DFT results

Compound; Symmetry; System; Method; Remark; Result
Zn₂BaSb₂; P4/nmm; (100) facet, d_slab = 5.0 Å; DFT-r2SCAN; -; work function 3.94 eV
ScCaRaSbO₆; F4̄3m; -; DFT-PBEsol; doubtful; hole mass (harmonic mean over directions) 1.207 m_e